1. CH₃NH₂* → CH₃* + NH₂* on Ru(0001): harmonic transition-state theory on RPBE//rev-vdW-DF2 log₁₀ of the forward rate constant kf (s⁻¹) at 200 °C -8.4, log₁₀ of the forward rate constant kf (s⁻¹) at 300 °C -4.6, log₁₀ of the forward rate constant kf (s⁻¹) at 400 °C -1.8, common logarithm of the rate constant of the back reaction in s⁻¹ per site, at 300 °C and unit coverages -6.5, log10 of the reactive sticking probability at 300 °C -16.3
2. bimolecular surface reaction of MoO₂Br₂ and SiH₃ adsorbates to MoO₂Br and SiH₃Br adsorbates on the (111) face of molybdenum: harmonic transition-state theory on RPBE//rev-vdW-DF2 (remark: only an estimate, as no saddle converged) log10(kf/s⁻¹) at 200 °C, per site at unit coverages -6.6, log10(kf/s⁻¹) at 300 °C, per site at unit coverages -2.9, log10(kf/s⁻¹) at 400 °C, per site at unit coverages -0.3, common logarithm of the rate constant of the back reaction in s⁻¹ per site, at 300 °C and unit coverages 7.9